DFT results

We ran HSE06 hybrid DFT on NaBaLaBr6 (space group P3, No. 143) (+1% biaxial strain in the (0001) plane, other dimensions held) (remark: doubtful) and found that its hole effective mass (harmonic mean over directions) is 1.845 m₀.
We ran DFT (PBEsol) on Sn3Ge2SiN8 (space group R3m) (-0.5% uniaxial strain along [1-100]) and found that its hole effective mass (harmonic mean over directions) is 0.646 m₀, its strain energy is 0.380 meV per atom and its tension-positive uniaxial stress is -1.803 GPa.
When LaInCaTe3 (space group Cmcm, No. 63) is calculated with BEEF-vdW, the hole effective mass (harmonic mean over directions) is 0.675 m₀.
When Zn5S3Se2 (space group R3m) (-0.75% uniaxial strain along [0001]) is calculated with vdW-DF2, the hole effective mass (harmonic mean over directions) is 0.340 m₀, the strain energy is 0.438 meV per atom and the tension-positive uniaxial stress is -0.797 GPa.
We ran GLLB-SC on Rb2TeCl4Br2 (space group I4/mmm, No. 139) (-0.8% uniaxial strain along [110]) and found that its hole effective mass (harmonic mean over directions) is 1.588 m₀.
When Sc2BiSbSe6 (space group Cm, No. 8) is calculated with r²SCAN+rVV10+SOC, the hole effective mass (harmonic mean over directions) is 0.413 m₀.
When C10Br8N2 (space group P21/c, No. 14) (at 3 GPa) is calculated with DFT-LDA, the hole effective mass (harmonic mean over directions) is 2.078 m₀.
We ran DFT-LDA on ordered Sn0.5Ge0.5SSe (space group Cm, No. 8) and found that its hole effective mass (harmonic mean over directions) is 0.535 m₀.
When C5H8Te3 (space group C2/c, No. 15) is calculated with r²SCAN+rVV10, the hole effective mass (harmonic mean over directions) is 1.207 m₀.
We ran r²SCAN+rVV10 on C14H12N2O4 (space group P-1, No. 2) (+1.6% biaxial strain in the (001) plane, other dimensions held) (remark: doubtful) and found that its hole effective mass (harmonic mean over directions) is 3.700 m₀.
We ran r²SCAN+D3(BJ) on C4H12CuN2O4 (space group P21/c) (at 2 GPa) (remark: doubtful) and found that its hole effective mass (harmonic mean over directions) is 4.864 m₀.
When SrPb4Se4S (space group Immm, No. 71) (-2% biaxial strain in the (100) plane) is calculated with r2SCAN meta-GGA (remark: doubtful), the hole effective mass (harmonic mean over directions) is 0.226 m₀.
We ran DFT (PBEsol) on InGaS3 (space group P61, No. 169) (at 3 GPa) (remark: doubtful: two programs disagree under PBEsol) and found that its hole effective mass (harmonic mean over directions) is 1.369 m₀.
When GeSiCSn (space group I212121, No. 24) (-1% uniaxial strain along [010]) is calculated with DFT (PBEsol) (remark: doubtful: the gap is so narrow that the bands may be inverted), the hole effective mass (harmonic mean over directions) is 0.204 m₀.
We ran DFT (PBEsol) on ordered Cs0.25Rb0.25Li0.5Br (space group Imm2, No. 44) (+2.4% shear strain between [100] and [010]) (remark: doubtful) and found that its hole effective mass (harmonic mean over directions) is 1.130 m₀.
We ran DFT (PBEsol) on YLu2TaO7 (space group Cmcm, No. 63) (+0.75% biaxial strain in the (001) plane) and found that its hole effective mass (harmonic mean over directions) is 1.598 m₀, its strain energy is 1.218 meV per atom and its average in-plane stress (tensile positive) is 2.325 GPa.
Experimentally, TlMnCl3 (phase not stated) has an ordered moment of 4.7 μB (for Mn, 4.2 K, neutron diffraction). We ran EV93 on cubic TlMnCl3 and found that its hole effective mass (harmonic mean over directions) is 1.313 m₀ and its max. atomic spin moment m_s is 4.401 μB.
When MgTa2O6 (space group P42/mnm) (-4.5% biaxial strain in the (001) plane) is calculated with r2SCAN meta-GGA, the hole effective mass (harmonic mean over directions) is 1.750 m₀, the strain energy is 54.66 meV per atom and the average in-plane stress (tensile positive) is -17.74 GPa.
We ran mBJ on Sr4Hf3O10 (space group I4/mmm, No. 139) and found that its hole effective mass (harmonic mean over directions) is 1.637 m₀.
We ran DFT (PBEsol) on HfZr3SnO10 (space group R3m, No. 160) and found that its hole effective mass (harmonic mean over directions) is 0.865 m₀.
We ran r2SCAN meta-GGA on perovskite RbCaH3 (+0.8% biaxial strain in the (001) plane) (remark: doubtful) and found that its hole effective mass (harmonic mean over directions) is 1.693 m₀.
We ran vdW-DF-C09 on HfPt2S6 (space group C2/m, No. 12) and found that its hole effective mass (harmonic mean over directions) is 1.770 m₀.
We ran DFT-LDA on K2BiSbO4 (space group C2) and found that its hole effective mass (harmonic mean over directions) is 1.558 m₀.
When SiCl4 (space group I-43m, No. 217) (at 1 GPa) is calculated with DFT-LDA, the hole effective mass (harmonic mean over directions) is 1.856 m₀.